Ta4SnC2As [P-6m2], substitutional Zr on the Ta site (site 1 of 2), substitution level 1/16 by HSE06 → density of states within about 0.4 eV of the Fermi energy 0.331 states/eV per atom
intermetallic MgPd14In [P4/mmm] by v2-sregTM → density of states within about 0.4 eV of the Fermi energy 1.171 states/eV per atom